* bare Cu(111), C atom (bonded to 2 H and 2 C; one of 2 alike) of intact adsorbed BuPO3H2, coverage 0.67 per nm²: r2SCAN on r2SCAN+rVV10 geometries initial-state Bader charge of C (no core hole) 0.04 e, final-state partial charge on C from Bader analysis, including the charge of the core hole -1.07 e, increase in the adsorbate's Bader electron population with the core hole (an overestimate of the charge transfer) 0.25, peak-to-peak variation of the initial-state carbon 1s shift among like atoms 0.31 eV
* α-cristobalite SiO2(101) with 4.9 single silanols per nm², C atom (in a molecule with no bond to the surface; bonded to 2 H, O and C; one of 3 alike) of intact adsorbed B(OEt)3, coverage 0.61 per nm²: r2SCAN on r2SCAN+rVV10 geometries initial-state Bader charge of C (no core hole) 0.41 e, final-state partial charge on C from Bader analysis, including the charge of the core hole -0.58 e, increase in the adsorbate's Bader electron population with the core hole (an overestimate of the charge transfer) 0.06